1. Ru in P63/mmc, free-standing 1.71 nm thick (0001) film, 8 atomic layers, with 7.9 H atoms/nm² adsorbed in an ordered layer on the top face, 300 K, current along [1-100]: r2SCAN (remark: not checked against measurements) width-normalized ballistic conductance 31.4 G₀/nm, Sharvin conductance per unit area 1.43 ×10¹⁵ S/m², area-normalized ballistic conductance relative to bulk 1.01, conductivity relative to bulk at the same constant relaxation time 0.811, ballistic conductance relative to the clean film along the same crystal direction 0.953